DFT results

We ran r2SCAN+rVV10 on Fe$_3$Al$_2$Si(10-10) in P6$_3$/mmc, hexagonal (8.3 Å thin film) and found that its net moment is 1.1 μB/atom.